First-principles data

1. tetragonal P42/nmc ZrO2 with Al and Ta substituting 6.25% and 6.25% of the cations, respectively, coherent with the (001) plane of the polar phase at -2% biaxial strain, in its own most stable orientation, one SQS supercell (Zr28Al2Ta2O64): r2SCAN+rVV10 mean bond length around Zr 2.130 Å